* zinc-blende GaP in F-43m, Sn migration by the vacancy mechanism, path: the lowest for long-range travel, on Ga's site, paired with a vacancy of Ga, charge -2: r2SCAN (remark: a rival form or path lies close; not checked against measurements) energy barrier to migration with the cell volume changed hydrostatically by -1.5% 2.292 eV, energy barrier to migration with the cell volume changed hydrostatically by +1.5% 2.276 eV, lowest migration barrier over all orientations under -2% biaxial strain in the (001) plane 2.108 eV, lowest migration barrier over all orientations under +2% biaxial strain in the (001) plane 2.131 eV, minimum hopping barrier among orientations at ε = -1% under uniaxial stress σ ∥ [110] 2.227 eV, minimum hopping barrier among orientations at ε = +1% under uniaxial stress σ ∥ [110] 2.251 eV